Compound & Space group & System & Theory & Lower vibrational energy ħω of H perpendicular to the migration path (host atoms fixed) [meV] & Upper local-mode energy ħω_⊥ of hydrogen transverse to the path (frozen host) [meV] \\
\hline
hafnium boride HfB2 & P6/mmm, #191 & H_i migration, highest-energy TS for 3D migration, H neighbors: 2 B & DFT (r2SCAN) & 217 & 270 \\